## monoclinic P21/c HfO2 co-doped with Y (9.38%) and V (9.38%) on the cation sublattice, cell and ions relaxed to zero stress, single Hf26Y3V3O64 SQS cell
r2SCAN+rVV10 results
effective coordination number around Y: 6.5
average bond length of Y: 2.240 Å
effective coordination number around Hf: 6.5
average bond length of Hf: 2.118 Å
effective coordination number around V: 4.5
average bond length of V: 1.824 Å

## tetragonal P42/nmc HfO2 co-doped with Y on 6.25% of cation sites and H on 3.12% of anion sites, cell and ions relaxed to zero stress, single Hf30Y2O62H2 SQS cell
r2SCAN+rVV10 results
effective coordination number around Y: 7.6
average bond length of Y: 2.292 Å
effective coordination number around Hf: 6.7
average bond length of Hf: 2.136 Å
effective coordination number around O: 3.4
average bond length of O: 2.145 Å